r2SCAN+D4 predicts that MgGaN (P4/nmm, No. 129) has an electronic density of states near the Fermi level (within about 0.4 eV) of 0.066 states/eV per atom. DFT-PBEsol gives TaNb<sub>3</sub>Pt (Cm, No. 8) an electronic density of states near the Fermi level (within about 0.4 eV) of 0.833 states/eV per atom, a G<sub>H</sub> of 77.87 GPa, an aggregate Young's modulus Y (VRH) of 208.4 GPa, a highest phonon frequency at q = 0 for the cell used in the calculation of 249.6 cm-1, an enthalpy of mixing ΔH<sub>mix</sub> from the I4/m end members Ta<sub>4</sub>Pt and Nb<sub>4</sub>Pt of -1.479 meV atom⁻¹ and a VRH Poisson's ratio of 0.338. LDA (VWN) predicts that NiPt<sub>5</sub>Co<sub>2</sub> (I4/mmm, No. 139) has an electronic density of states near the Fermi level (within about 0.4 eV) of 1.401 states/eV per atom, a spin polarization ratio near the Fermi energy of -51.33 % and a maximum local spin moment of 1.875 μ_B. TM gives Nb<sub>2</sub>Ta (C2/m, No. 12) an electronic density of states near the Fermi level (within about 0.4 eV) of 1.383 states/eV per atom. DFT (LDA) gives WSnSe3Te (P3m1) an electronic density of states near the Fermi level (within about 0.4 eV) of 0.385 states/eV per atom. DFT-HSE06 gives NbCoPd (Imm2, No. 44) (remark: doubtful) an electronic density of states near the Fermi level (within about 0.4 eV) of 0.357 states/eV per atom and a highest phonon frequency at q = 0 for the cell used in the calculation of 240.4 cm-1. DFT-HSE06 predicts that FePd<sub>2</sub>Pt (P4/mmm, No. 123) has an electronic density of states near the Fermi level (within about 0.4 eV) of 0.399 states/eV per atom, a spin polarization ratio near the Fermi energy of -39.52 %, a maximum local spin moment of 3.830 μ_B and an enthalpy of mixing ΔH<sub>mix</sub> from the Pm-3m end members FePt<sub>3</sub> and FePd<sub>3</sub> of -1.894 meV atom⁻¹. AM05 predicts that Mg<sub>4</sub>IrCu (I422, No. 97) has an electronic density of states near the Fermi level (within about 0.4 eV) of 0.295 states/eV per atom. HISS gives Y<sub>2</sub>ScPt<sub>6</sub>Pd<sub>3</sub> (C2/m, No. 12) an electronic density of states near the Fermi level (within about 0.4 eV) of 0.407 states/eV per atom. DFT-HSE06 gives Ba<sub>4</sub>GeP (P4/mmm, No. 123) an electronic density of states near the Fermi level (within about 0.4 eV) of 0.456 states/eV per atom. r2SCAN+rVV10 gives Ta<sub>3</sub>Rh<sub>5</sub> (Cmmm, No. 65) an electronic density of states near the Fermi level (within about 0.4 eV) of 0.703 states/eV per atom. DFT-PBEsol gives Lu<sub>2</sub>ZrP<sub>3</sub> (I4/mmm, No. 139) (remark: doubtful: it relaxed to a cell whose proportions differ from the given one's by over 8%) an electronic density of states near the Fermi level (within about 0.4 eV) of 0.262 states/eV per atom and a highest phonon frequency at q = 0 for the cell used in the calculation of 325.2 cm-1. DFT (LDA) predicts that TiV<sub>2</sub>Co<sub>6</sub>Sn<sub>3</sub> (Immm, No. 71) (at 16 GPa) has an electronic density of states near the Fermi level (within about 0.4 eV) of 1.133 states/eV per atom, a spin polarization ratio near the Fermi energy of 0.80 % and a maximum local spin moment of 0.798 μ_B. TM predicts that Mo<sub>6</sub>AlSn (Pm-3, No. 200) has an electronic density of states near the Fermi level (within about 0.4 eV) of 0.506 states/eV per atom and an enthalpy of mixing ΔH<sub>mix</sub> from the Pm-3n end members Mo<sub>3</sub>Sn and Mo<sub>3</sub>Al of 6.080 meV atom⁻¹. DFT-PBEsol gives ZrMo<sub>2</sub>N<sub>3</sub> (P-6m2, No. 187) an electronic density of states near the Fermi level (within about 0.4 eV) of 0.501 states/eV per atom, a G<sub>H</sub> of 137.1 GPa, an aggregate Young's modulus Y (VRH) of 360.2 GPa, a c<sub>11</sub> of 532.8 GPa, a c<sub>12</sub> of 217.3 GPa and a c<sub>13</sub> of 224.2 GPa. WC predicts that Ti<sub>2</sub>NbV<sub>2</sub>Fe (C2/m, No. 12) has an electronic density of states near the Fermi level (within about 0.4 eV) of 1.020 states/eV per atom. optB88-vdW predicts that MgCdGe<sub>2</sub>Bi<sub>4</sub> (I-4, No. 82) has an electronic density of states near the Fermi level (within about 0.4 eV) of 0.168 states/eV per atom. DFT-HSE06 predicts that Au<sub>2</sub>InO<sub>4</sub> (I4<sub>1</sub>/a, No. 88) (on the lattice of Cu2InO4) has an electronic density of states near the Fermi level (within about 0.4 eV) of 0.332 states/eV per atom. DFT-r2SCAN gives MoAs<sub>2</sub> (Pa-3, No. 205) an electronic density of states near the Fermi level (within about 0.4 eV) of 0.656 states/eV per atom, a spin polarization ratio near the Fermi energy of 49.31 %, a maximum local spin moment of 2.194 μ_B and a ΔE relative to C2/m of 480.5 meV atom⁻¹. DFT-HSE06 predicts that NbMo2Ru9 (P-3m1) has an electronic density of states near the Fermi level (within about 0.4 eV) of 0.780 states/eV per atom, a highest phonon frequency at q = 0 for the cell used in the calculation of 229.5 cm-1 and an enthalpy of mixing ΔH<sub>mix</sub> from the Pm-3m end members NbRu<sub>3</sub> and MoRu<sub>3</sub> of -4.249 meV atom⁻¹. optB86b-vdW predicts that TaWNi (Ima2, No. 46) has an electronic density of states near the Fermi level (within about 0.4 eV) of 0.871 states/eV per atom and an enthalpy of mixing ΔH<sub>mix</sub> from the I4/mcm end members W<sub>2</sub>Ni and Ta<sub>2</sub>Ni of -15.21 meV atom⁻¹. optB86b-vdW gives Ba₄Au₂CuAgAs₄ (Imm2, #44) an electronic density of states near the Fermi level (within about 0.4 eV) of 0.163 states/eV per atom. DFT-PBEsol gives Hf2PdPt3Au2 (C222) an electronic density of states near the Fermi level (within about 0.4 eV) of 0.287 states/eV per atom, a G<sub>H</sub> of 94.15 GPa, an aggregate Young's modulus Y (VRH) of 247.4 GPa, a highest phonon frequency at q = 0 for the cell used in the calculation of 181.7 cm-1, an enthalpy of mixing ΔH<sub>mix</sub> from the I4/mmm end members HfPd<sub>2</sub>Au and HfPt<sub>2</sub>Au of -6.449 meV atom⁻¹ and a VRH Poisson's ratio of 0.314. LDA (VWN) gives rock-salt TiC (Fm-3m, No. 225) an electronic density of states near the Fermi level (within about 0.4 eV) of 0.167 states/eV per atom.